Calculated properties

TiRuNbN<sub>3</sub> (space group P3m1, trigonal) by PET-OMat-S (machine-learned potential) -> formation energy -0.71 eV/atom
Cr<sub>3</sub>TlB<sub>4</sub> (space group Pmmm, orthorhombic) by PET-OMat-S (machine-learned potential) -> formation energy -0.13 eV/atom
YScGaN<sub>3</sub> (space group C2/m, monoclinic) by DFT (PBE) -> formation energy -1.13 eV/atom
Fe3Mn (space group Pm-3m) by DFT (PBE) (remark: doubtful) -> formation energy 0.13 eV/atom
InGaNSb (space group P3m1, trigonal) by DFT (PBEsol) -> formation energy 0.10 eV/atom
LuInO<sub>3</sub> (space group C2/m, monoclinic) by MACE-MPA-0 (machine-learned potential) -> formation energy -2.71 eV/atom
Tl2ClBr (space group Imma) by PET-OMAD-S (machine-learned potential) -> formation energy -0.92 eV/atom
orthorhombic germanium selenide by PET-OMAD-S (machine-learned potential) (remark: doubtful: it includes the strain energy of another functional's geometry) -> formation energy -0.22 eV/atom [expt.: formation enthalpy -50.3 kJ/mol, or -0.26066 eV/atom (298.15 K)]
4H-SnS2 (space group P63mc) by DFT-LDA -> formation energy -0.50 eV/atom [expt.: SnS2 (P-3m1): formation enthalpy -167 kJ/mol (298 K)]
WNbS<sub>3</sub>Te (space group P-6m2, hexagonal) by MACE-MPA-0 (machine-learned potential) (remark: doubtful: it includes the strain energy of another functional's geometry) -> formation energy -0.67 eV/atom
W<sub>3</sub>GaC (space group Pm-3m, cubic) by DFT (PBEsol) -> formation energy 0.28 eV/atom
Ge<sub>2</sub>SSe<sub>3</sub>, 2D sheet by r2SCAN meta-GGA (remark: doubtful: it includes the strain energy of another functional's geometry) -> formation energy -0.17 eV/atom
Cu<sub>2</sub>CoVF<sub>7</sub> (space group Imma, orthorhombic) by PBE+U -> formation energy -2.16 eV/atom
ScTi<sub>3</sub>O<sub>4</sub> (space group Cmmm, orthorhombic) by DFT (PBE) (remark: doubtful: it includes the strain energy of another functional's geometry) -> formation energy -2.45 eV/atom
In<sub>3</sub>AlO<sub>6</sub> (space group R3, rhombohedral) by DFT-LDA (remark: doubtful: it includes the strain energy of another functional's geometry) -> formation energy -2.14 eV/atom
SrZrGe2Si2 (space group Imm2) by DFT (PBEsol) (remark: doubtful: it includes the strain energy of another functional's geometry) -> formation energy -0.35 eV/atom